{"formula": "monoclinic (P21/c) Hf0.5Zr0.5O2", "case": "clamped to the polar phase's (111) plane at +1% biaxial strain, in its own lowest orientation, one quasi-random Hf16Zr16O64 cell", "xc": "r²SCAN+rVV10", "effective coordination number of Hf": 6.7, "mean bond length of Hf [Å]": 2.122, "effective coordination number of Zr": 6.7, "mean bond length of Zr [Å]": 2.133, "effective coordination number of O": 3.4, "mean bond length of O [Å]": 2.124}